{"formula": "Cd₂Zn₂PS₂Br", "sg": "P2₁, #4", "xc": "r²SCANh", "calculated band gap [eV]": 1.73}